DFT results

[DFT-HSE06] Pb5SnS6 (C2/m): calculated band gap = 0.67 eV
[PBE+D3(BJ)] HfS2, 2D sheet, bilayer, parallel stacking, S over Hf: calculated smallest direct gap = 2.037 eV
[PET-OMat-S (machine-learned potential)] RuRhNi2 (P3m1): shear modulus (Hill average) = 92.91 GPa, Young's modulus (Hill average) = 245.4 GPa, elastic constant C11 = 377.5 GPa, elastic constant C12 = 164.8 GPa, elastic constant C13 = 149.4 GPa, elastic constant C33 = 372.9 GPa
[DFT-PBE] In2AlGaO6 (R3), (1,1) superlattice: formation energy = -1.94 eV/atom
[DFT-PBE] Ag (C2/m): density of states within about 0.4 eV of the Fermi level = 0.273 states/eV per atom
[SevenNet-0 (machine-learned potential)] cubic perovskite LaScO3 (Pm-3m): formation energy = -3.38 eV/atom
[DFT-PBEsol] FeCoPt (I4mm): magnetic moment = 1.56 μB/atom
[PET-MAD-S 1.6+D3(BJ) (machine-learned potential)] CdMg3Se2S2 (Cm), (1,1) superlattice: elastic Debye temperature = 265.1 K